First-principles data

| compound | system | theory | remark | result |
|---|---|---|---|---|
| hydroxylated α-cristobalite SiO₂(101) (single silanols, 4.9 OH/nm²) | O atom (in C2H7HfO2; bonded to C and Hf; accepting an H bond from O; one of 2 alike) of the adsorbed product of the step O-Hf(OMe)3* → O-HfH(OMe)2* + H2C=O (earlier: Hf(OMe)4 monomer binds at O-H and loses OMe as MeOH), coverage 0.61 per nm² | r²SCAN ΔSCF on r²SCAN+rVV10 geometries | its lab check passed, but had no case like this; the product may have lower forms | core-level O 1s binding energy (from the vacuum level of the adsorbate-free surface, calibrated to one measured line) 537.13 eV; core-level O 1s binding-energy shift (relative to the substrate's own line) -0.85 eV; initial-state part of the O 1s shift (relative to the substrate's own line) -0.42 eV; final-state (screening) part of the O 1s shift (relative to the substrate's own line) -0.43 eV |
| gaseous Cu(OiPr) | name: isopropoxocopper | binary-encounter-Bethe (BEB) theory on Hartree-Fock orbitals with an ωB97M-V threshold | not checked against measurements; Hartree-Fock's electronic state may differ from DFT's | electron-impact ionization rate coefficient (Maxwellian electrons, kT = 2 eV) 4.7e-16 m³/s; electron-impact ionization rate coefficient (Maxwellian electrons, kT = 3 eV) 3e-15 m³/s; electron-impact ionization rate coefficient (Maxwellian electrons, kT = 5 eV) 1.7e-14 m³/s; electron-impact ionization rate coefficient (Maxwellian electrons, kT = 10 eV) 8.2e-14 m³/s |